GFN1-xTB (tight binding) predicts that Ga5AlP6 [Pm] (-1.5% (001) biaxial strain) has an atomic volume of 21.8 A^3/atom.
optB88-vdW predicts that W2Ti2SeSTe6 [Pm] has an atomic volume of 26.4 A^3/atom.
PET-OMat-S (machine-learned potential) gives CoGe2 [P-3m1] an atomic volume of 15.0 A^3/atom.
SevenNet-0+D3(BJ) (machine-learned potential) gives La4S5O [Cm] (-2.4% biaxial strain in the (001) plane) an atomic volume of 24.5 A^3/atom.